DFT results

Compound & Symmetry & Method & abs. cross section per particle volume (small sphere in water, 400–700 nm) [μm²/μm³] & abs. cross section per particle volume (small sphere in water, 700–1350 nm) [μm²/μm³] \\
\hline
Cu6Al5 & Cmmm & DFT-r2SCAN & 9.7 & 4.5 \\
HfRu$_5$Ga$_4$ & P4/mmm & DFT-r2SCAN & 13 & 10 \\
BaSrAg10 & Pmmm & DFT-r2SCAN & 55 & 3.6 \\
NaCu$_4$As$_2$ & R-3m & DFT-r2SCAN & 13 & 8.9 \\
La2Ir5B2 & R-3m & DFT-r2SCAN & 12 & 4.4 \\
YIr3P2 & C2/m & DFT-r2SCAN & 9.7 & 3.7 \\
La$_3$ScSi$_2$ & Immm & DFT-r2SCAN & 17 & 5.8 \\
Sc$_8$NSe$_4$S$_3$ & R-3m & DFT-r2SCAN & 28 & 9.0 \\
Y4PtAsS2 & P2/m & DFT-r2SCAN & 14 & 15 \\
Pd5Ag2Bi2 & C2/m & DFT-r2SCAN & 18 & 4.8 \\
YScCu$_2$Ga$_2$ & P-3m1 & DFT-r2SCAN & 23 & 6.0 \\
Ba$_2$MgPd$_4$In$_3$ & P-4m2 & DFT-r2SCAN & 33 & 5.1 \\